Task: estimate the RPBE//rev-vdW-DF2 result for the surface step Ru(CH2CHCH2)2* + O* → Ru(CH2CHCH2)* + CH2CHCH2O* on the (0001) face of ruthenium (remark: the saddle is only one stage's, and another may be higher; a lower path, on which other bonds change too, may exist; the barrier may be far too high, as the path may not begin at the reactant's lowest pose; DFT didn't follow the whole path).
Answer: activation energy E_a (reference: reactants adsorbed separately) 1.91 eV

Q: What does r2SCAN+rVV10//rev-vdW-DF2 give for IrCp(CO)2 adsorbed on Ir(111) precovered with 5.6 NH per nm² (surface cell area 1.61 nm²) (remark: the same calculation in rev-vdW-DF2 missed its lab check on clean surfaces; the layer rearranges into a lower form than its reference; the layer has a lower arrangement that the search missed; the search may have missed a lower arrangement of the layer)?
A: The adsorption energy E_ads (negative = bound) is -2.94 eV.

Q: What does HSE06 ΔSCF on r2SCAN+rVV10 geometries give for a Si atom (in C3H9Si; bonded to 3 C, and to O of the surface) of reacted SiMe3Cl (split into C3H9Si (on O) and Cl (on La)) on pristine (0001) facet of hexagonal-phase La2O3 (surface coverage 0.83 nm⁻²) (remark: not checked against measurements; other products may be lower; a little less sure, as it converged slowly)?
A: The ΔBE(Si 2p3/2) vs. Si bonded to 3 C and 1 Cl in Me3SiCl(g) is -1.39 eV.

Task: estimate the r2SCAN+rVV10 result for a surface N atom (bonded to H and 2 Si, and to Hf of the adsorbate; 0.8 Å below the adsorbate-free surface's top heavy atom) beside intact adsorbed HfCl4 on amorphous Si3N4 surface bearing 4.3 F nm⁻² and 4.3 NH nm⁻² (surface coverage 0.86 nm⁻²) (remark: one small patch, and a learned potential made the glass; the surface is metastable, as it has a lower form).
Answer: N-H bond distance 1.02 Å, minimum bond distance r_min(N–Si) 1.79 Å, maximum N–Si bond length 1.80 Å and bond length between surface N and adsorbate Hf 2.38 Å

Q: What does PBE0-D3(BJ) on r2SCAN+rVV10 geometries give for the reaction Si-Si + CH3OH → Si-OCH3 + H-Si of one molecule with one Si-Si bond in a-Si:H with 10 at.% H (H12Si108 model) (at one 2.45 Å bond picked for a low transition state, with the attacked Si bonded to 1 H and 3 Si, and the leaving Si to 4 Si at angles of 109°, 119° and 122° to the bond) (remark: the same calculation in r2SCAN+rVV10 missed its lab check on reaction energies; a learned potential made the glass; some cells of the glass have a lower form; includes a settling of the glass itself)?
A: The ΔE_r with respect to the isolated gas molecule and the empty glass host (exothermic if < 0) is -2.01 eV.

Q: What does LAK on r2SCAN geometries give for a Ga atom (bonded to 4 O; 3.30 Å from the defect) at an O vacancy (charge +2; the missing O was bonded to 1 In and 2 Ga; nearest metals Ga at 1.9 Å, In at 2.2 Å, Ga at 2.3 Å, Ga at 3.2 Å and Ga at 3.3 Å) in non-crystalline In-Ga oxide of metal composition In:Ga = 1:5 (remark: such values missed their lab check; a learned potential made the glass)?
A: The quadrupole interaction constant C_Q of the ⁷¹Ga nucleus is 11.4 MHz.

Q: What does B3LYP-D4/C-PCM give for the first intermediate in the aqueous cleavage of the In-O bond of InCl2(H2O)-OIn(OH)2(H2O) (a cluster model of In2O3) by HF2⁻ (3 further explicit waters, etchant at 1 mol/L, a path on which the metal first binds the new group; at this point: with the bond whole and a new group other than water on the metal)?
A: The length of the In–O bond to the leaving group is 2.198 Å, the indium–fluorine distance in the new bond is 2.127 Å and the entering group–reaction centre–leaving group bond angle is 89 °.

Task: estimate the r²SCAN result for interstitial He in Pd [Fm-3m] (another low site, He next to 4 Pd, 1.61 Å from the nearest ideal Pd site) (remark: run without spin, though r2SCAN would give the crystal moments).
Answer: closest He-Pd contact 1.89 Å

Q: What does ωB97M-V//r2SCAN+rVV10 give for the etch reaction 1/2 Ga2O3(s) + 3 HCl(g) + 2 CH3CN(g) → GaCl3(CH3CN)2(g) + 1.5 H2O(g) of Ga2O3(s) [C2/m] (remark: only r2SCAN+rVV10 has a lab check's verdict)?
A: The energy change of the overall reaction per etched atom is -1.10 eV.

Q: What does DD-RSH-CAM give for interstitial N in cristobalite-like GeSe2 [I-42d] (remark: a lower state may be missing; this method missed its lab check on levels)?
A: The ZPL (h⁺ capture at q = -1) is 1.65 eV, the reorganisation energy λ for hole capture by a centre of charge -1 is 0.92 eV, the mean energy of the phonons coupled to hole capture by a centre of charge -1 is 26 meV, the classical barrier height E_b for nonradiative h⁺ capture at q = -1 is 0.14 eV, the PL peak position for radiative hole capture by the -1 charge state is 0.73 eV and the luminescence band width at 300 K for capture of a hole by the defect with charge -1 is 0.53 eV.

Q: What does r²SCAN give for Rh_i in amorphous MgSiO3 (0 charge state, average over supercells) (remark: a learned potential made the glass)?
A: The Bader charge of Rh at the highest-energy point of the migration path is -0.09 e, the M_tot (migration transition state) is 1 Bohr magnetons, the nearest-neighbor distance of Rh at the transition state of migration is 2.06 Å and the glass strain energy at the top of the migration barrier is 1.82 eV.

Task: estimate the r²SCAN result for a vanadium interstitial defect in tantalum diboride [P6/mmm, #191] (remark: not checked against measurements; the ideal crystal is unstable in this method; it pushes an atom of B off its site).
Answer: E_sol(V) vs. bulk V 7.69 eV

Task: estimate the r2SCAN+rVV10//rev-vdW-DF2 result for solid Fe(C13H21)(P5) (C13H21 has SMILES CC(C)(C)c1cc[c-](C(C)(C)C)c1) (molecular crystal, space group Pca21, 4 formula units per primitive cell, an ordered model of a disordered crystal) (remark: the same calculation in rev-vdW-DF2 missed its lab check on differences between like compounds).
Answer: static sublimation energy without vibrational contributions 123.3 kJ/mol and estimated sublimation enthalpy ΔH_sub at 298 K (static ΔE_sub − 2RT) 118.4 kJ/mol

Q: What does HISS give for the carbon-phosphorus pair (C_O–P_Si) in alpha-quartz silica (overall spin moment 2 μB when the defect charge is +1, 1 μB when it is 0) (remark: such values missed their lab check)?
A: The vertical emission energy for radiative electron capture at charge state +1 is 3.52 eV, the vertical optical ionization energy, electron to the conduction band, initial charge state 0 is 6.32 eV, the vertical emission energy for recombination of a valence band hole with the defect in charge state 0 is 2.65 eV and the vertical photoionization energy for hole emission from charge state +1 is 5.45 eV.

Q: What does PBEsol ΔSCF on r2SCAN geometries give for the magnesium-niobium pair (Mg_Zr–Nb_Zr) in m-zirconia (charge -1, atom: Mg with 7 O at 2.08 to 2.48 Å, part of the defect) (remark: such values missed their lab check, which had only other elements; the frozen core may make Mg's shifts 10 to 20% too large)?
A: The Mg 2p core-level binding energy shift relative to substitutional Mg on the Zr site in charge state -2 is 0.28 eV.

Task: estimate the r2SCAN+rVV10//rev-vdW-DF2 result for Al(N(CH3)2)2(EtCp) adsorbed on Al-terminated Ni2Al3(10-11) (remark: the same calculation in rev-vdW-DF2 missed its lab check; an adsorbate's ring lies on the surface, and has nearly left its metal).
Answer: adsorption energy E_ads (negative = bound) -3.56 eV and formation energy w.r.t. Al(s) + CH4(g) + NH3(g) + H2(g) 8.14 eV

Q: What does LDA + Kubo-Greenwood on PBEsol geometries give for structurally amorphous Ta54Al36N10 (static configuration from a melt quench) (remark: the same calculation in r2SCAN missed its lab check on glasses; a learned potential made the glass)?
A: The residual dc resistivity is 190 uOhm cm.

Task: estimate the PBEsol on rescaled r2SCAN geometries result for a freestanding 3 nm thick membrane with (10-10) surface orientation, made of Pd2Al3 [P-3m1, #164] (25 atomic planes, top and bottom surfaces terminated by aluminum) (remark: this method missed its lab check on elements' work functions).
Answer: work function 4.03 eV

Q: What does harmonic transition-state theory on RPBE//rev-vdW-DF2 give for the decomposition of IrCl(CO)3* to IrCl(CO)2* + CO* on CH3-covered Al/Ir-terminated IrAl(110) at 5.9 CH3/nm² (surface cell area 1.02 nm²) (remark: may be too fast, as any rise to the separated fragments isn't counted)?
A: The 200 °C forward rate constant, log10(k/s⁻¹) is 8.3, the 300 °C forward rate constant, log10(k/s⁻¹) is 9.0, the 400 °C forward rate constant, log10(k/s⁻¹) is 9.6 and the log10 of the reactive sticking probability at 300 °C, assuming no blocking by the layer is -8.5.

Task: estimate the DD-r2SCAN result for the sulfur-tellurium pair (S_Si–Te_Si) in silicon (overall spin moment 1 μB when the defect charge is +1, 0 μB when it is 0) (remark: depends on the cell's size; such values missed their lab check).
Answer: E_rel (q = +1, from the q = 0 geometry) 0.01 eV, Huang–Rhys factor on the q = +1 potential energy surface, starting from the q = 0 structure 0.60, effective vibrational energy ħΩ of the charge +1 state along the +1/0 configuration coordinate 20 meV, E_rel (q = 0, from the q = +1 geometry) 0.01 eV, Huang–Rhys factor on the q = 0 potential energy surface, starting from the q = +1 structure 0.57 and effective vibrational energy ħΩ of the charge 0 state along the +1/0 configuration coordinate 19 meV

Task: estimate the r²SCAN result for a Zn atom (bonded to 4 O; 2.72 Å from the defect) at an O vacancy holding two H (charge +2; as one H on metal and a hydroxyl; the missing O was bonded to 2 Ga and 1 Zn; nearest metals Ga at 1.9 Å, Ga at 1.9 Å, Ga at 2.9 Å, Zn at 3.0 Å and Zn at 3.3 Å) in non-crystalline Ga-Zn oxide of metal composition Ga:Zn = 1:2 (remark: such values missed their lab check; a learned potential made the glass).
Answer: electric quadrupole interaction constant C_Q(⁶⁷Zn) 17.0 MHz and EFG asymmetry parameter η 0.81

Task: estimate the CCSD(T)//ωB97X-D3(BJ) result for the Co(O2CH) + rearranged O2CH⁺ + 2e⁻ channel in the electron ionization of gas-phase Co(O2CH)2 (remark: not checked against measurements).
Answer: thermochemical threshold at 0 K 12.62 eV

Q: What does CCSD(T)//ωB97X-D3(BJ) give for gaseous SnF4(CO) (name: carbonyltetrafluorotin) (remark: not checked against measurements; DFT may falsely share the charge between the ion's pieces)?
A: The ionization energy (adiabatic, cation in loosely held pieces) is 12.46 eV.

Q: What does r2SCAN+rVV10 give for a C atom (in C4F5; bonded to C and F, and to O of the surface) of reacted hexafluorobutadiene (split into C4F5 (on Mg and O) and F (on Mg)) on clean (100)-oriented MgO surface (surface coverage 0.71 nm⁻²) (remark: other products may be lower)?
A: The d(C–C) is 1.37 Å, the C-F bond distance is 1.37 Å, the C–O bond length to the surface is 1.23 Å and the vertical distance above the highest heavy atom of the adsorbate-free surface is 2.7 Å.

Task: estimate the BEEF-vdW on rev-vdW-DF2 geometries result for an ordered monolayer of the alkyne C12H5F17 (C-H* + R-C≡CH → C-CH=CHR*, R = 1H,1H,2H,2H-perfluorodecyl) on H-capped diamond(111), each top C atom bonded to exactly one H (grafting density 3.65 molecules/nm², 2 per simulation cell) (remark: not checked against measurements).
Answer: ΔE_rxn per molecule (vs uncoated surface + gas, negative if favourable) -1.69 eV

Task: estimate the G0W0@ωB97X-D3(BJ)//ωB97X-D3(BJ) result for gaseous AlMe(iBu) (name: isobutyl(methyl)aluminium) (remark: not checked against measurements).
Answer: BE of occupied level 1 (levels counted from the highest, degeneracies grouped) 7.1 eV, BE of occupied level 2 (levels counted from the highest, degeneracies grouped) 9.4 eV, BE of occupied level 3 (levels counted from the highest, degeneracies grouped) 9.9 eV, BE of occupied level 4 (levels counted from the highest, degeneracies grouped) 11.6 eV, BE of occupied level 5 (levels counted from the highest, degeneracies grouped) 11.8 eV and BE of occupied level 6 (levels counted from the highest, degeneracies grouped) 12.0 eV

Q: What does HISS give for an O vacancy with added H near the interface of amorphous Al2O3 on amorphous SiO2 (1.7 Å into the amorphous SiO2 from interface 1) (remark: one site in one model; shallow levels aren't counted; the passivant doesn't stay bonded at the defect)?
A: The stable charge state q at E_F = E_V (amorphous Al2O3) is 3 e and the q at E_F = E_CBM of amorphous Al2O3 is -1 e.

Task: estimate the r2SCAN on HSE06 geometries result for the arsenic-hydrogen pair (As_Ge–H_i) in rutile germanium dioxide [P42/mnm, #136] (charge +1, spin 1/2, about C1 symmetry, nucleus: O with 2 Ge at 1.86 to 1.93 Å and 1 As at 1.91 Å, 1.91 Å from the atom with the most spin) (remark: this charge is never the stable one; in a test radical the isotropic part was over 25% off the all-electron value).
Answer: a_iso(¹⁷O) -100 MHz and anisotropic ¹⁷O hyperfine coupling constant b (A∥ = a + 2b) -17.4 MHz

Q: What does LAK on r2SCAN geometries give for an O atom (bonded to 3 In at 2.06 to 2.13 Å) in amorphous In-Ga-Zn-O (In:Ga:Zn = 3:2:1) (quenched structure 6, no defects) (remark: such values missed their lab check; a learned potential made the glass)?
A: The ¹⁷O C_Q is 5.13 MHz.

Q: What does optB88-vdW//rev-vdW-DF2 give for SiH2OC(CH3)(CHC(CH3)(O))* → acac* + SiH2* on Pt(111) (acac: acetylacetonate) (remark: the same calculation in rev-vdW-DF2 missed its lab check)?
A: The activation energy (E_a) relative to the adsorbed reactant state is 0.76 eV.

Q: What does r²SCAN give for manganese diffusion by exchange with a vacancy in tantalum nitride [P-6m2, #187] (occupying the N lattice site, associated with a missing N atom)?
A: The manganese Bader net charge in the minimum-energy state is -1.11 e, the μ(Mn) in the lowest-energy state is 0 Bohr magnetons, the defect-induced volume change upon relaxation, lowest-energy state is 10.9 Å^3, the d_min(Mn-N) in the lowest-energy configuration is 2.05 Å and the d_min(Mn-Ta) in the lowest-energy configuration is 2.22 Å.

Q: What does HSE06-D3(BJ)//r2SCAN+rVV10 give for the etch step (*N)(*O)2SiF + HF(g) → (*O)2SiF2 + *NH (HF breaking the Si-N back bond) on a-Si2N2O (1.7 NH2 nm⁻², 3.4 OH nm⁻², 3.4 NH nm⁻²) (reacting Si with initial Si–F 1.59 Å, Si–O 1.62 and 1.62 Å and Si–N 1.70 Å, 1.70 Å bond cleaved, 1.18 nm² supercell) (remark: one patch of a glass that a learned potential made; one site of one small amorphous model; the surface is metastable, as it has a lower form)?
A: The calculated band gap of the thin slab before the reaction step, including surface states is 5.28 eV, the vacuum-referenced highest occupied eigenvalue of the slab prior to the step is -6.67 eV and the slab conduction band minimum (CBM) including surface states, relative to vacuum, before reaction is -1.39 eV.